Calculated properties

According to HSE, N_O with added H near the a-SiO2/a-InGaZnO4 interface (in the amorphous InGaZnO4, 6.5 Å away from interface 1) (remark: one site in one model; includes a wider rearrangement of the stack; an unsure charge correction; the passivant doesn't stay bonded at the defect; binding against interstitial H probably comes from the glass's unlike sites, not an attraction; not checked against measurements) has an energy to release H to an interstitial site 6.0 Å into amorphous InGaZnO4, Fermi level at mid-gap of amorphous InGaZnO4 of 0.35 eV.
According to HISS, an O vacancy filled by one H in amorphous Ga-Sn-Zn oxide, Ga:Sn:Zn atomic ratio 1:2:4 (mean over sites, Fermi level at the conduction band minimum, against ½O2 and ½H2) (remark: a learned potential made the glass; not checked against measurements; some of its traps are shallow in r2SCAN, and may ionise in a larger cell; at some sites another trap is over 1 eV lower) has a formation energy in charge state -1 of 3.70 eV.
According to r2SCAN+rVV10//rev-vdW-DF2, the reaction Al(CH3CH(CH2)CH3)(Me-amd)* → Al(Me-amd)* + CH3CH(CH2)CH3* on Al/Cu-terminated θ-CuAl2(101) (Me-amd: N,N'-dimethylacetamidinate) (remark: this method puts whole depositions too far uphill) has a Δ_rE for separately adsorbed species of 0.01 eV.
At the harmonic transition-state theory on rev-vdW-DF2 level, the reaction (CH3)2NNH2* → N(CH3)2* + NH2* on Ru(0001) precovered with 0.6 cymene per nm² (1.59 nm² cell, cymene: p-cymene) (remark: this method missed its lab check on clean surfaces' barriers; any barrier to entering the layer is left out; may be too fast, as any rise to the separated fragments isn't counted) shows a decadic logarithm of the reactive sticking coefficient at 300 °C in the absence of blocking by the layer of 0.0.
According to HSE06 on r2SCAN geometries, Ru_i at the 90° Shockley partial in Si (silicon) [Fd-3m, No. 227] (Burgers vector 1/6⟨112⟩, line along ⟨110⟩, glide plane (111), core structure: glide set, with the single-period reconstruction, one defect per 15.4 Å of line) (remark: the same calculation in r2SCAN missed its lab check) has an E_b to the dislocation (E_b > 0 attractive), E_F − E_VBM = 0.1 eV of 1.12 eV and an E_b to the dislocation (E_b > 0 attractive), E_F − E_VBM = 0.98 eV of 1.14 eV.
At the r2SCAN+rVV10 level, the reaction O-TiCl3* + H2O → O-TiCl2(OH)* + HCl (co-reactant's ligand exchange; following O-H* + TiCl4 → O-TiCl3* + HCl; the grafted Ti is bonded to two O of the surface) on hydroxylated monoclinic HfO2(-111), with 2.3 terminal OH and 2.3 bridging OH per nm² (1.31 nm² cell) shows a ZPE correction to the pre-reaction adsorption energy of 0.11 eV and a zero-point energy correction to the reaction energy (separated reactants to separated products) of -0.08 eV.
According to r²SCAN, Ti solute at the fcc Ir Σ3 (112)[1-10] STGB (solute concentration per unit boundary area: 1.38 nm⁻²) (remark: this method missed its lab check; the solute's site lies off the boundary plane) has a lowest segregation energy E_seg,min with respect to the most stable solute site in bulk Ir (negative if bound) of 0.11 eV.
At the r2SCAN+rVV10 level, the band of the N-H stretch of NH bonded to two Si (2 modes per cell) at the reacting site after the step N-H* + Hf(NMe2)4 → N-Hf(NMe2)3* + HNMe2 on β-Si3N4(10-10) covered with NH2 (4.5 nm⁻²) and NH (4.5 nm⁻²) (simulation cell of 1.3 nm²) (remark: not checked against measurements; the product may have lower forms) shows an out-of-plane IR intensity per cell of 39 km/mol.
At the HSE06 on r2SCAN geometries level, a Zn atom (neighbours O at 1.91, 1.98, 2.00 and 2.04 Å; nearest metal Ga at 3.11 Å; 2.27 Å from the defect) at interstitial H (charge +1; as a hydroxyl; nearest metals Zn at 2.3 Å, Ga at 2.3 Å, Zn at 2.4 Å, Ga at 2.6 Å and Ga at 2.6 Å) in Ga-Zn-O in the amorphous phase (Ga:Zn at. ratio 1:1) (remark: such values missed their lab check; a learned potential made the glass) shows a ⁶⁷Zn quadrupolar coupling constant C_Q of -22.9 MHz and an EFG asymmetry parameter η of 0.22.
According to r2SCAN-D4//ωB97X-D3(BJ), the gas-phase dissociation Se(NH2)(NHtBu) → Se(NHtBu) + NH2 (remark: not checked against measurements) has a BDE(0 K) of 2.03 eV.
According to r²SCAN, Y at the Si position in WSi2 (tungsten disilicide) [I4/mmm, No. 139] (remark: not checked against measurements; may not be converged with the cell's size) has a defect formation energy of dissolved Y, chemical potentials fixed by bulk Y and bulk Si of 3.57 eV.
At the RPBE//rev-vdW-DF2 level, SiICH2CHCH2* → SiCH2CHCH2* + I* on Co/Si-terminated CoSi2(110) (remark: not checked against measurements; the surface itself rearranges) shows a Δ_rE for separately adsorbed species of -0.16 eV.
According to optB86b-vdW on r2SCAN geometries, Sn at the Si position in Ni2Si (dinickel silicide) [Pnma, No. 62] (chemical-potential range limited by precipitation of the pure elements or by vacancies forming spontaneously, without other compounds as competing phases) (remark: not checked against measurements) has a dissolution energy of Sn from bulk Sn (Ni-rich) of 0.08 eV and a dissolution energy of Sn from bulk Sn (Si-rich) of 1.69 eV.
According to BEEF-vdW on rescaled rev-vdW-DF2 geometries, inward diffusion of O at the Al-terminated γ-TiAl(110) surface (indices of the four-atom cell, the most weakly bound atom of an adsorbed layer of 4.4 O atoms/nm² (3 per cell), with the others left on the surface, from its most stable site up to 2.15 Å deep to that 2.15 to 5 Å deep) (remark: not checked against measurements; the shallow and deep sites lie at nearly one depth; not the effective barrier, as the route passes a lower minimum that would trap the atom) has a transition-state energy relative to the initial state, excluding zero-point energy of 0.92 eV.
At the DD-PBE0 on HSE06 geometries level, Zr at the Al position complexed with Ti at the Al position in wurtzite aluminum nitride (charge +1, spin 1/2, about Cs symmetry, nucleus: Al with 4 N at 1.86 to 1.90 Å, 3.23 Å from the atom with the most spin, mean of 2 alike) shows a ²⁷Al nuclear quadrupole coupling constant (NQCC) of -3.20 MHz and a Voronoi spin population of the atom of 0.004 electrons.
According to RPBE on rescaled r2SCAN geometries, interstitial O in MoP (molybdenum phosphide) [P-6m2, No. 187] (P_O2 = 1 bar, solid solution only, compounds not considered) (remark: not checked against measurements) has a common logarithm of the equilibrium O-to-host atom ratio in solid solution at 100 °C of -15.9, a common logarithm of the equilibrium O-to-host atom ratio in solid solution at 400 °C of -11.1 and a common logarithm of the equilibrium O-to-host atom ratio in solid solution at 800 °C of -8.8.